Computed values

compound & space group & case & method & remark & result & lab value \\
\hline
trigonal CuAg2Co & P3m1, no. 156 & - & DFT-PBEsol & - & density of states N(E) averaged over approximately EF ± 0.4 eV 0.595 states/eV per atom; spin polarization near EF -49.29 %; largest atomic spin magnetic moment 1.798 μ_B & - \\
TmVO4 & I41/amd & - & DFT (r2SCAN) & - & magnetization M 0.33 Bohr magnetons per atom & - \\
(001) orthorhombic Ni3Rh2 surface & Immm, no. 71 & 19.2-Å-thick slab & DFT-PBEsol & - & magnetization M 0.53 Bohr magnetons per atom & - \\
(110) cubic Sn2Rh surface & Fm-3m, no. 225 & 11.2-Å-thick slab & DFT (r2SCAN) & - & theoretical E_gap 0.00 eV & bulk Sn2Rh (C16, I4/mcm): band gap 0 eV (a metal, no gap) \\
monoclinic SnVSe4 & C2/m, no. 12 & atomically thin sheet, number of layers: 1 & DFT (r2SCAN) & - & work function φ 5.77 eV & - \\
(010) orthorhombic CdSiN2 surface & Pna2_1, no. 33 & 10.0-Å-thick slab & DFT-PBEsol & - & EA 4.23 eV & - \\
rhombohedral Ga4ZnAs4S & R3m, no. 160 & - & mBEEF & - & theoretical min. direct gap 0.939 eV & - \\
(100) monoclinic Pd3AsSe surface & C2/m, no. 12 & 15.3-Å-thick slab & DFT (r2SCAN) & - & avg. NN distance rNN 2.471 Å; film thickness measured between the outermost atomic centers 13.63 Å; shortest nearest-neighbor distance 2.406 Å & - \\
(110) orthorhombic Ni3PdB2 surface & Fmm2, no. 42 & 3.7-Å-thick slab & DFT (r2SCAN) & - & avg. NN distance rNN 1.953 Å; film thickness measured between the outermost atomic centers 2.503 Å; shortest nearest-neighbor distance 1.840 Å & - \\
(100) tetragonal TiZrAs surface & I4/mmm, no. 139 & 7.5-Å-thick slab & DFT (LDA) & - & density of states N(E) averaged over approximately EF ± 0.2 eV 1.097 states/eV per atom & - \\
ScHfPd6 & P63/mmc & neutral Hf vacancy, 32-atom cell & DFT (r2SCAN) & - & density of states N(E) averaged over approximately EF ± 0.4 eV 0.592 states/eV per atom & - \\
(11-20) trigonal Sn2Ge3C surface & P3m1, no. 156 & 3.9-Å-thick slab & DFT (r2SCAN) & - & EA 4.19 eV & - \\
orthorhombic SnGe5 & Cmc2_1, no. 36 & - & DFT-PBEsol & - & mean atomic volume 24.6 Å^3/atom & - \\
rhombohedral Fe6MgGe4 & R-3m, no. 166 & - & DFT-PBEsol & - & mean atomic volume 12.6 Å^3/atom & - \\
monoclinic SbAsTe3 & C2/m, no. 12 & - & optB86b-vdW & doubtful: it includes the strain energy of another functional's geometry & ΔHf -0.04 eV/atom & - \\
(10-10) hexagonal In3Pt2RhLa3 surface & P-62m, no. 189 & 6.6-Å-thick slab & DFT-PBEsol & - & density of states N(E) averaged over approximately EF ± 0.2 eV 0.733 states/eV per atom & - \\
orthorhombic TlLi2AsSe2S2 & Fmm2, no. 42 & - & MS-PBEl & doubtful: it relaxed to a cell whose proportions differ from the given one's by over 8% & direction-averaged hole mass mh (harmonic mean) 0.518 mₑ; ΔE_mix vs. I-42m Li2TlAsS4 and I-42m Li2TlAsSe4 4.036 meV per atom & - \\
Hf2Zr2C3O & R-3m & neutral Hf vacancy, 32-atom cell & DFT-PBEsol & - & density of states N(E) averaged over approximately EF ± 0.4 eV 0.199 states/eV per atom & - \\
triclinic Ga3InPSb3 & P1, no. 1 & arsenic substitutional on antimony (As_Sb) (next to 3 Ga and 1 In), substituted fraction x = 1/12 & hybrid DFT (HSE06) & - & theoretical HOMO-LUMO energy gap ΔEHL 0.110 eV & - \\
tetragonal AlBAs2 & P-4m2, no. 115 & silicon substitutional on boron (Si_B), substituted fraction x = 1/8 & hybrid DFT (HSE06) & - & theoretical largest eigenvalue gap in the neighborhood of the Fermi level 0.957 eV; theoretical HOMO-LUMO energy gap ΔEHL 0.000 eV & - \\
ZrTeSe & Cm & - & hybrid DFT (HSE06) & - & ΔHf -1.16 eV/atom & - \\
triclinic Zr2Hf2S3Se5 & P1, no. 1 & neutral zirconium vacancy (V_Zr) (next to 4 S and 2 Se), pure-element reservoirs, 24-atom supercell & DFT (LDA) & doubtful: it includes the strain energy of another functional's geometry & formation energy 6.94 eV & - \\
(101) tetragonal Mn5V4Nb surface & P4/mmm, no. 123 & 8.5-Å-thick slab & HSEsol & - & density of states N(E) averaged over approximately EF ± 0.2 eV 0.415 states/eV per atom & - \\
Co3NiGe8 & C2 & - & DFT (r2SCAN) & - & a 5.635 Å; b 10.79 Å; lattice constant c 5.626 Å & - \\
Zn2VO4 & Imma & In substituting for Zn (6-fold site), 1 in 8 & DFT (r2SCAN) & - & substitutional energy 0.29 eV & - \\
(010) monoclinic InLaO3 surface & P2_1/m, no. 11 & 6.1-Å-thick slab & r2SCAN+SOC & - & ionization energy 5.37 eV & - \\
(110) tetragonal CdPb2SSe2 surface & I4mm, no. 107 & 11.9-Å-thick slab & DFT (LDA) & - & ionization energy 4.74 eV & - \\
monoclinic HgSn4Se5 & C2/m, no. 12 & - & DFT (r2SCAN) & - & mean atomic volume 26.6 Å^3/atom & - \\
tetragonal Co2VGe & I4/mmm, no. 139 & - & DFT-PBEsol & - & magnetization M 0.70 Bohr magnetons per atom & - \\
Y3PtPd2Sn3 & P-62m & (10-10) surface, 6.4 Å film & DFT (r2SCAN) & - & theoretical E_gap 0.00 eV & - \\
(110) tetragonal Ag4Au4Pd surface & I4/mmm, no. 139 & 12.2-Å-thick slab & DFT (r2SCAN) & - & density of states N(E) averaged over approximately EF ± 0.2 eV 0.250 states/eV per atom & - \\
tetragonal CrNbC2 & P4/mmm, no. 123 & - & BEEF-vdW & - & mean atomic volume 10.3 Å^3/atom & - \\